DFT results

Formula & Symmetry & Method & Remark & Mixing energy relative to Sr$_3$CaO$_4$ and Sr$_3$CaS$_4$ in the Pm$\bar{3}$m structure [meV atom⁻¹] \\
\hline
Sr3CaS3O & P4/mmm & DFT (r2SCAN) & doubtful: the cell and its end members may not have kept one structure & 177.8 \\